Computed values

At the DFT (r2SCAN) level, the (10-13) face of BiPtTeO6 in P-31c, trigonal (O-terminated, with TeO2 beneath) shows an E_vac − E_F of 4.83 eV.
According to DFT (r2SCAN), the (10-11) face of Li2IrSi3 in P6_3/mmc, hexagonal (terminated by 2 Si, with Ir beneath) has an E_vac − E_F of 4.85 eV.
At the r2SCAN+rVV10 level, the (10-11) face of SnBi3 in R-3m, rhombohedral (terminated by 2 Bi, with SnBi beneath) shows an E_vac − E_F of 4.22 eV.
At the DFT (r2SCAN) level, the (010) face of NbSn2 in Fddd, orthorhombic (terminated by a half layer of Nb2Sn2, with Sn beneath) shows an E_vac − E_F of 4.13 eV.
According to DFT (r2SCAN), the (10-11) face of SrPd2Cu3 in P6/mmm, hexagonal (terminated by a half layer of Cu, with Pd beneath) has an E_vac − E_F of 3.84 eV.
At the DFT (r2SCAN) level, the (210) surface of YGe in Pnma (ending in Ge over Y) shows an E_vac − E_F of 3.76 eV.
At the DFT (r2SCAN) level, the (100) surface of YbSn in P4/mmm (ending in half a plane of Sn over Yb) shows an E_vac − E_F of 4.46 eV.
According to DFT (r2SCAN), the (001) face of La3Au4Ge4 in Immm, orthorhombic (LaGe2-terminated, with La beneath) has an E_vac − E_F of 3.99 eV.